With SevenNet-0 (machine-learned potential), we obtain for Zn2Si2P3Sb (space group C2) (lattice parameters set to Zn2Si2As3Sb values) a VRH shear modulus G of 23.52 GPa, a Young's modulus E in the Hill approximation of 59.67 GPa, an isotropic Poisson ratio (VRH) of 0.269, a longitudinal sound velocity vl (polycrystalline) of 4.591 km s⁻¹, a transverse sound velocity vt of the polycrystalline aggregate of 2.582 km s⁻¹ and an elastic Debye temperature θD of 298.1 K.

Calculations on CuGeP2 (space group Fdd2) with DFT (r2SCAN) yield an a-axis lattice constant of 7.518 Å, a unit-cell edge length b of 7.526 Å, a c-axis lattice parameter of 10.49 Å, a density of 4.433 g/cm³ and an average nearest-neighbour interatomic distance of 2.271 Å.

With DFT (r2SCAN), we obtain for HfReIr2Co2Al2 (space group P-4m2) a magnetization M of 0.28 μ_B/atom.

With vdW-DF3-opt1, we obtain for CdZrN2 (space group P3m1) a mh* (harmonic average over directions) of 0.415 m0.

Calculations on BaIn6Si2 (space group P4/mmm) with optPBE-vdW yield a theoretical band-gap energy of 0.00 eV.

Calculations on BaTa4C6 (space group P4/mmm) with DFT (r2SCAN) yield a bulk modulus B of 176 GPa.

Calculations on Zr2NbSb (space group P4/mmm) with SOGGA yield a heat of formation of -0.46 eV/atom.

With LAK, we obtain for TlAgMnSnI6 (space group R3) a magnetization M of 0.50 μ_B/atom.

Calculations on In4Ga3P5Bi2 (space group R3m) with PET-OMat-S (machine-learned potential) yield a heat of formation of 0.01 eV/atom.

Calculations on W3Mo2 (space group Fmmm) (-0.75% uniaxial strain along [001]) with DFT (PBEsol) (remark: doubtful) yield an E(ε) − E(0) of 1.025 meV per atom.

With SCAN, we obtain for Bi2Se3 (space group R-3m) (remark: doubtful: it includes the strain energy of another functional's geometry) a heat of formation of 0.12 eV/atom. When Bi2Se3 (R-3m) is measured, the formation enthalpy is -140.2 kJ/mol.

Calculations on ZrSiO4 (space group R-3m) with MACE-MPA-0 (machine-learned potential) yield a heat of formation of -2.58 eV/atom. In the lab, ZrSiO4 (zircon, I41/amd) shows a formation enthalpy of -2023.8 kJ/mol (298 K).